Calculated properties

When NiFeVO₅ in #15 is calculated with PBE+U, the volume is 12.5 Å³ per atom.